Computed values

| Compound | Space group | Functional | Electronic DOS at the Fermi energy [per eV per atom] |
|---|---|---|---|
| NiFe₄Ge₂ | R-3m | r2SCAN | 0.34 |
| CuPdRhHf | F-43m | r2SCAN | 0.50 |
| Zn₆AuPd₃ | P2₁/m | r2SCAN | 0.30 |
| La3Ti4O12 | Amm2 | r²SCAN+U | 0.17 |